DD-PBE0 run on interstitial O2 molecule in a-InZnO with In:Zn = 1:2 (remark: a learned potential made the glass; not checked against measurements, and a related check on crystals missed) finished: standard deviation of the transition level ε(0/-2) over void-adjacent sites = 0.22 eV, standard deviation of the transition level ε(0/-1) over void-adjacent sites = 0.37 eV